Simulation summary

AuInTe2, sheet | r2SCAN+D3(BJ) | EA: 3.85 eV
CaAl2Se4 in I422, (100) surface, 11.2 Å film | mTASK | EA: 1.81 eV
ordered In0.5Ga0.5P0.5Sb0.5(11-20) slab in P3m1, trigonal, d_slab = 8.4 Å | r2SCAN+D3(BJ) | EA: 3.84 eV
magnesium titanate (MgTiO3) in P-1, triclinic, (100)-oriented surface, d_slab = 20.1 Å | DFT-PBEsol | EA: 2.11 eV
ordered Sn0.5Ge0.5Te(010) slab in Cm, monoclinic, d_slab = 4.3 Å | DFT-PBEsol | EA: 3.95 eV
Ca5As4P4(010) slab in C2/m, monoclinic, d_slab = 12.1 Å | DFT-HSE06 | EA: 2.12 eV
Bi2Se2Te(100) slab in Immm, orthorhombic, d_slab = 8.5 Å | HSE12s | EA: 4.08 eV
PbSnSTe(010) slab in P21/m, monoclinic, d_slab = 4.3 Å | HSE12 | EA: 3.20 eV
Hf2SnSe6 in P-31m, trigonal, sheet, 1 layer thick | rVV10 | EA: 5.80 eV
ordered Cd0.5Hg0.5Te(110) slab in I-42d, tetragonal, d_slab = 11.5 Å | r2SCAN+D3(BJ)-ATM | EA: 4.11 eV
In4S5Br, sheet, pair in the middle configuration | DFT-r2SCAN (remark: doubtful) | EA: 4.55 eV
CuIrS2(100) slab in C2/m, monoclinic, d_slab = 5.8 Å | DFT-r2SCAN (remark: doubtful: the cells may differ in a second way, such as a distortion that only some of them made, so their differences needn't come from the stated change) | EA: 3.69 eV
Sr2GdO4 in Pbam, (010) surface, 5.0 Å film | DFT-HSE06 (remark: doubtful) | EA: 3.50 eV
Cd5OS4(100) slab in I-4m2, tetragonal, d_slab = 8.1 Å | DFT-PBEsol (remark: doubtful: the cells may differ in a second way, such as a distortion that only some of them made, so their differences needn't come from the stated change) | EA: 4.64 eV
La2OS2, (010) film, about 8 Å thick (on the ordered crystal's own axes) | DFT-r2SCAN | EA: 2.47 eV
InGa2BAs4(010) slab in Cm, monoclinic, d_slab = 5.9 Å | mBEEF | EA: 5.01 eV
magnesium nitride (Mg3N2) in P63/mmc, hexagonal, (10-10)-oriented surface, d_slab = 6.0 Å | DFT (LDA) | EA: 3.11 eV
HgZn3S4 in P3m1, (11-20) surface, 5.8 Å film | DFT-r2SCAN | EA: 3.85 eV
ordered Zr0.75Ti0.25S2, sheet | DFT-PBEsol | EA: 5.65 eV
LaYO2Te in I4mm, (100) surface, 4.0 Å film | TASK | EA: 0.39 eV
MgHg2SSe2(100) slab in Cmc21, orthorhombic, d_slab = 12.7 Å | DFT-HSE06 | EA: 4.43 eV
MgV2O2F8, neutral F vacancy (site 2 of 3) in a sheet, 26-atom cell | DFT-HSE06 (remark: doubtful) | EA: 6.81 eV
CaF2 in Fm-3m, (311) surface, 6.5 Å film | vdW-DF3-opt2 | EA: 2.38 eV
BaPdS2 in Cmcm, (110) surface, 5.7 Å film | AM05 | EA: 2.47 eV
ordered Mg0.5Cd0.5S, (010) film, approximately 13 Å thick, with Zn on the outermost Mg sites | MS1 | EA: 4.79 eV
BaBiS2F(100) slab in P4/nmm, tetragonal, d_slab = 4.2 Å | DFT-r2SCAN | EA: 4.23 eV
thallium triiodide (TlI3) in Pnma, orthorhombic, (010)-oriented surface, d_slab = 12.4 Å | DFT-PBEsol | EA: 4.45 eV
ordered Hg0.5Zn0.5S(010) slab in Cm, monoclinic, d_slab = 7.9 Å | DFT-PBEsol | EA: 4.45 eV
MgCu2GeSe4 in I-42m, (100) surface, 11.4 Å film | DFT-HSE06 | EA: 4.97 eV
CdIn4As4Se(11-20) slab in R3m, rhombohedral, d_slab = 8.6 Å | DFT (LDA) | EA: 4.45 eV
Rb2ZrBr6(111) slab in Fm-3m, cubic, d_slab = 6.1 Å | DFT-PBEsol | EA: 3.54 eV
Mg2TaN3(010) slab in C2/m, monoclinic, d_slab = 9.2 Å | DFT-r2SCAN | EA: 3.81 eV